First-principles data

1. CaO (calcia) [P6₃/mmc]: DD-r2SCANH calculated energy gap 6.40 eV; vs observed: CaO (Fm-3m): band gap = 6.9 eV (direct, from optical data)
2. CaIn2As2 [P63/mmc]: the study of doping limits (r2SCAN+rVV10, against HSE06's band edges) p-type pinning level E_pin − E_VBM -1.20 eV, E_C − E_F at the n-type doping limit -0.17 eV
3. BBeCo₄₇Si₂₃ [Pm]: r²SCAN G-modulus 110 GPa, E 285 GPa
4. Ag₂Br₄Sn [I4/mmm]: r2SCAN+rVV10 total magnetic moment per atom 0.00 Bohr magnetons per atom
5. C₂TaZr [P6₃/mmc]: r²SCAN G-modulus 131 GPa, E 339 GPa
6. AlSi₅Ta₃(13-1) [C2]: PBEsol surface energy γ 2.32 J/m2
7. BeHfTe [Cmcm]: r2SCAN+rVV10 G-modulus 39 GPa, E 95 GPa
8. Cr17FeSi36 [P4/mmm], interstitial H: r²SCAN H–host binding energy for a single guest atom -1.41 eV, change in cell volume induced by one extra hydrogen atom 3.9 Å3, change in total magnetization of the cell upon insertion of one H atom 0.42 μB